A surface W atom (bonded to 10 W, and to Br of the adsorbate; level with the adsorbate-free surface's top heavy atom; one of 6 alike) beside intact adsorbed HfBr4 on bare W(110) (coverage 0.88 per nm²) was studied in r²SCAN+rVV10 (remark: at best metastable, as a reacted form is lower), where its min. W-W bond distance equals 2.71 angstrom, its maximum W–W bond length equals 3.17 angstrom and its surface–adsorbate W–Br bond length equals 2.86 angstrom.